First-principles data

Calculations on I incorporated on the Te sublattice in triclinic Sn3S3Se2Te (P1, #1) (1/4 substitution) with rVV10 yield a density of states within about 0.4 eV of the Fermi level of 0.218 states/eV per atom.
With DFT (r2SCAN), we obtain for Hg incorporated on the Au sublattice in hexagonal Pd3Au2In3 (P6_3/mcm, #193) (1/8 substitution) a substitution energy of 0.30 eV.
With DFT (LDA), we obtain for the (110) surface of monoclinic Sn2MnTe4 (C2/m, #12) (slab thickness = 11.7 Å) a calculated band gap of 0.00 eV.
Calculations on the (001) surface of perovskite ScCrO3 (slab thickness = 7.5 Å) with PET-OMat-S+D3(BJ) (machine-learned potential) (remark: not the ground state) yield a surface energy of 2.03 J/m².